First-principles data

Q: What does LDA give for MgH<sub>3</sub>SCl<sub>3</sub> (space group Pm)?
A: The TDDFT reflectance at 58.4 nm is 9.3 %, the TDDFT reflectance at 30.4 nm is 0.28 %, the 1/α at 58.4 nm (TDDFT) is 12.9 nm, the 1/α at 30.4 nm (TDDFT) is 302.4 nm and the α⁻¹(30.4 nm)/α⁻¹(58.4 nm) is 23.5.